Computed values

r2SCAN+rVV10 gives trigonal TiGaSbO₆ in P-31m, no. 162 a heat of formation of -2.30 eV/atom.
r2SCAN predicts that tetragonal Fe₄Y₃B₄H₂ in I4/mmm, no. 139 has a largest atomic magnetic moment of 1.68 μB, a magnetization of 0.00 T, an absolute DOS spin polarization at EF of 0.00 % and an energy by which FM order is favored over the best competing order of -4 meV per magnetic atom.
r2SCAN gives cubic Fe₃Mn₂Ge in P4₃32, no. 212 a density of 7.15 g cm⁻³, a cohesive energy of 4.08 eV/atom and a DOS at EF of 0.681 per eV per atom.
r2SCAN predicts that tetragonal GaZnFe₂ in P4/mmm, no. 123 has a heat of formation of -0.07 eV/atom.
r2SCAN predicts that orthorhombic Ba₃O₄ in Pnnm, no. 58 has a magnetic moment of 0.00 μ_B/atom.
r2SCAN+U gives ZnNiBO4 in Pnma a density of 5.27 g cm⁻³ and a ΔE vs. competing phases of 20 meV atom⁻¹.
r2SCAN gives the (312) facet of tetragonal TcW₄ in I4/m, no. 87 a vacuum work function of 4.36 eV.
r2SCAN predicts that tetragonal Al₉Ga₆RuSc₁₆ in I4/mmm, no. 139 has a volume of 18.7 Å^3/atom.
r2SCAN with the coupling to phonons gives tetragonal Pd₄CaSi₂ in P4₂/mnm, no. 136 an electronic specific heat coefficient γ calculated with r2SCAN of 11.82 mJ/(mol K²).
r2SCAN predicts that orthorhombic VTa₃ in Immm, no. 71 has a theoretical bandgap energy of 0.00 eV.
HSE06 predicts that (NH4)3NaLiAl7TiF30 in P1 has a theoretical Eg (direct) of 5.39 eV and a density of 2.54 g cm⁻³.
r2SCAN+rVV10 predicts that MoTcBr7 in P1 has a density of 4.48 g cm⁻³, a ΔE vs. competing phases of 23 meV atom⁻¹ and a cohesive energy of 3.19 eV/atom.
r2SCAN+U gives CaFeMoO4 in Pmc21 a heat of formation of -2.28 eV/atom.
r2SCAN predicts that monoclinic TiSr₂SiO₆ in P2₁/m, no. 11 has a magnetic moment of 0.00 μ_B/atom.
r2SCAN predicts that tetragonal SnCoSi₂ in P4/mbm, no. 127 has a theoretical bandgap energy of 0.00 eV.
r2SCAN predicts that orthorhombic PtPd₂Zr in Cmcm, no. 63 has a magnetic moment of 0.00 μ_B/atom.